With optB88-vdW, we obtain for Cu3Au-type TaIr3 an electronic density of states near the Fermi level (within about 0.2 eV) of 0.373 states/eV per atom, a Fermi-surface average of vF of 6.010 10⁵ m/s, a G_VRH of 203.4 GPa, a polycrystalline Young's modulus (Hill) of 504.7 GPa, an elastic stiffness coefficient c11 of 530.3 GPa and an elastic stiffness coefficient c12 of 221.6 GPa. With DFT-PBE, we obtain for NiCu in Pm-3m (remark: doubtful) an electronic density of states near the Fermi level (within about 0.2 eV) of 1.240 states/eV per atom and a spin polarization near the Fermi level of -49.82 %. With DFT-PBEsol, we obtain for TbYNi4 in #216 ((001) biaxial strain, ε = +2%) an electronic density of states near the Fermi level (within about 0.2 eV) of 1.738 states/eV per atom, a spin polarization near the Fermi level of -72.23 %, a maximum local spin moment of 5.778 μB, an energy relative to the unstrained structure of 5.655 meV atom⁻¹ and a mean in-plane stress (negative in compression) of 2.990 GPa. With DFT-PBE, we obtain for CuAl7 in #166 an electronic density of states near the Fermi level (within about 0.2 eV) of 0.373 states/eV per atom. With SCC-DFTB (tight binding), we obtain for Ag in #166 ([1-100] axis strained by +3%, remaining dimensions unchanged) an electronic density of states near the Fermi level (within about 0.2 eV) of 0.352 states/eV per atom, a Fermi-surface average of vF of 11.09 10⁵ m/s, an energy relative to the unstrained structure of 6.975 meV atom⁻¹ and a uniaxial tensile stress (negative in compression) of 3.550 GPa. Calculations on Ca2CuSbO4 in P4/mmm with PBE+D3(BJ) yield an electronic density of states near the Fermi level (within about 0.2 eV) of 0.221 states/eV per atom. Calculations on CaHfAg2Sn4 in #123 (-1% [110] uniaxial strain) with RPBE yield an electronic density of states near the Fermi level (within about 0.2 eV) of 0.413 states/eV per atom. With rVV10, we obtain for CuAl2 in #139 an electronic density of states near the Fermi level (within about 0.2 eV) of 0.348 states/eV per atom and a Fermi-surface average of vF of 11.38 10⁵ m/s. With DFT-PBE, we obtain for Si2Sb2O in #139 (lattice fixed to that of Si2As2O) an electronic density of states near the Fermi level (within about 0.2 eV) of 0.262 states/eV per atom. Calculations on NbSi3C2Ge2 in #35 with GFN1-xTB (tight binding) (remark: doubtful: it relaxed to a cell whose proportions differ from the given one's by over 8%) yield an electronic density of states near the Fermi level (within about 0.2 eV) of 1.258 states/eV per atom. With DFT-PBEsol, we obtain for Hf4WSi5 in #166 (9 GPa) an electronic density of states near the Fermi level (within about 0.2 eV) of 0.323 states/eV per atom. Calculations on WTiSi2 in #187 with WC yield an electronic density of states near the Fermi level (within about 0.2 eV) of 0.435 states/eV per atom and a Fermi-surface average of vF of 4.422 10⁵ m/s. Calculations on Si4GeSn3 in #3 ((001) biaxial strain, ε = -1%) with r2SCAN+rVV10 yield an electronic density of states near the Fermi level (within about 0.2 eV) of 0.017 states/eV per atom. With vdW-DF-C09, we obtain for Ba2SnPbO6 in #123 (remark: doubtful) an electronic density of states near the Fermi level (within about 0.2 eV) of 0.087 states/eV per atom. With DFT-PBE, we obtain for FeSb2 in #140 (+1% [001] uniaxial strain) an electronic density of states near the Fermi level (within about 0.2 eV) of 0.821 states/eV per atom and a maximum local spin moment of 1.749 μB. Calculations on AgGaSeTe in P3m1 (-0.8% uniaxial strain along [0001]) with DFT-PBE yield an electronic density of states near the Fermi level (within about 0.2 eV) of 0.361 states/eV per atom and a Fermi-surface average of vF of 6.318 10⁵ m/s. Calculations on NbSnS2Se2 in #10 ((100) biaxial strain, ε = -1.6%) with DFT (LDA) yield an electronic density of states near the Fermi level (within about 0.2 eV) of 0.472 states/eV per atom and a mean in-plane stress (negative in compression) of -1.917 GPa. Calculations on LuNbSe6 in #6 (2 GPa) with DFT-PBEsol yield an electronic density of states near the Fermi level (within about 0.2 eV) of 0.244 states/eV per atom. Calculations on NbMoPt6 in #187 (+1% [0001] uniaxial strain) with rev-vdW-DF2 yield an electronic density of states near the Fermi level (within about 0.2 eV) of 0.600 states/eV per atom, an energy relative to the unstrained structure of 1.597 meV atom⁻¹ and a uniaxial tensile stress (negative in compression) of 3.337 GPa. With DFT-PBE, we obtain for LiAg in #166 an electronic density of states near the Fermi level (within about 0.2 eV) of 0.329 states/eV per atom and a Fermi-surface average of vF of 10.23 10⁵ m/s. Calculations on TaTi3Si2Ge2 in #47 (-4.5% biaxial (100) strain at constant perpendicular cell length) with DFT-PBEsol (remark: doubtful: the average over energy may be far from the value at the Fermi level itself, and can even change the other way) yield an electronic density of states near the Fermi level (within about 0.2 eV) of 0.577 states/eV per atom. With DFT-r2SCAN, we obtain for In in Im-3m (started as bcc) an electronic density of states near the Fermi level (within about 0.2 eV) of 0.440 states/eV per atom, a Fermi-surface average of vF of 16.10 10⁵ m/s, an elastic stiffness coefficient c11 of 38.79 GPa, an elastic stiffness coefficient c12 of 45.07 GPa and an elastic stiffness coefficient c44 of 7.89 GPa. With DFT-PBE, we obtain for B2 CuZr ([110] axis strained by +1%, remaining dimensions unchanged) an electronic density of states near the Fermi level (within about 0.2 eV) of 1.345 states/eV per atom and a Fermi-surface average of vF of 3.006 10⁵ m/s. With DFT (LDA), we obtain for TiMoC2 in #123 an electronic density of states near the Fermi level (within about 0.2 eV) of 0.406 states/eV per atom and a Fermi-surface average of vF of 6.282 10⁵ m/s. Calculations on TiWSi4 in #22 ((001) biaxial strain, ε = -1.6%) with DFT-PBE yield an electronic density of states near the Fermi level (within about 0.2 eV) of 0.320 states/eV per atom, an energy relative to the unstrained structure of 6.811 meV atom⁻¹ and a mean in-plane stress (negative in compression) of -5.018 GPa. With DFT-PBEsol, we obtain for HfRhGe in #189 ((0001) biaxial strain, ε = -3%) an electronic density of states near the Fermi level (within about 0.2 eV) of 0.499 states/eV per atom, an energy relative to the unstrained structure of 26.19 meV atom⁻¹ and a mean in-plane stress (negative in compression) of -9.488 GPa. With DFT-PBE, we obtain for C15 Be2Ti (9 GPa) an electronic density of states near the Fermi level (within about 0.2 eV) of 0.458 states/eV per atom, a spin polarization near the Fermi level of 11.68 % and a maximum local spin moment of 0.801 μB. With DFT (LDA), we obtain for VSn2S6 in #164 (+1.5% [0001] uniaxial strain) an electronic density of states near the Fermi level (within about 0.2 eV) of 0.303 states/eV per atom, a spin polarization near the Fermi level of 87.37 % and a maximum local spin moment of 1.061 μB. Calculations on TaNbS4 in P-6m2 (+2.4% biaxial strain in the (0001) plane, other dimensions held) with rev-vdW-DF2 yield an electronic density of states near the Fermi level (within about 0.2 eV) of 0.890 states/eV per atom, an energy relative to the unstrained structure of 18.25 meV atom⁻¹ and a mean in-plane stress (negative in compression) of 5.923 GPa. Calculations on MnP-type NiGe with DFT-r2SCAN yield an electronic density of states near the Fermi level (within about 0.2 eV) of 0.265 states/eV per atom. With DFT-r2SCAN, we obtain for beta-Sn in I41/amd an electronic density of states near the Fermi level (within about 0.2 eV) of 0.443 states/eV per atom and a Fermi-surface average of vF of 13.37 10⁵ m/s. Calculations on WTaSTe3 in #156 with revTPSS yield an electronic density of states near the Fermi level (within about 0.2 eV) of 0.738 states/eV per atom.